DFT results

r2SCAN gives the (201) surface of HoRuGe (Pnma) a surface energy γ of 1.56 J/m^2.
r2SCAN gives the (10-14) surface of ScV3B8 (P6/mmm) a surface energy γ of 2.48 J/m^2.